First-principles data

Calculations on rhombohedral NaBiMgIrO6 in R3, rhombohedral with r²SCAN yield a largest local moment of 0.62 Bohr magnetons and a saturation magnetisation μ_0M_s of 0.00 T.
With r²SCAN, we obtain for hexagonal GdNi2Al3 in P6/mmm, hexagonal a largest local moment of 7.12 Bohr magnetons, a saturation magnetisation μ_0M_s of 0.00 T, a Fermi-level spin polarization magnitude of 0.0 % and an E(lowest non-FM order) − E(FM) of -7 meV per magnetic atom.
With r2SCAN+U, we obtain for monoclinic KMnO2 in P21/m, monoclinic a largest local moment of 3.28 Bohr magnetons, a saturation magnetisation μ_0M_s of 0.00 T and an E(lowest non-FM order) − E(FM) of -46 meV per magnetic atom.
With r2SCAN+rVV10, we obtain for monoclinic Mn(SeO3)2 in P21/c, monoclinic a largest local moment of 2.47 Bohr magnetons, a saturation magnetisation μ_0M_s of 0.00 T and an E(lowest non-FM order) − E(FM) of -1 meV per magnetic atom.